Simulation summary

r2SCAN run on AlSbO4 (space group I41md) finished: highest polar LO phonon frequency = 830 cm⁻¹
r2SCAN+rVV10 run on ScCl3 (space group R-3) (remark: without LO-TO splitting) finished: highest optical phonon frequency at Γ = 358 cm⁻¹